Calculated properties

Crystal & Symmetry & Functional & Average of the 5 shortest interatomic distances from the Al site [Å] \\
\hline
AlSbAs2 & Cm & GGA-PBEsol & 2.586 \\